DFT results

Crystal	Space group	Method	Theoretical band gap [eV]
AlAsInP	Cm, monoclinic	HSE	1.94